Al3NiPtCuZr3 [P-6] by PBEsol → intrinsic resistivity at 300 K 57.8 micro-ohm cm
SnSi7 [Pmm2], at 1 GPa by HSE12 → theoretical minimum vertical band gap 1.130 eV
Y2SbSe [R-3m] by LDA → lowest optical phonon frequency at Γ (imaginary shown as negative) 129.9 1/cm
Sn8CSi [I-4] by PBEsol → lowest optical phonon frequency at Γ (imaginary shown as negative) 47.96 1/cm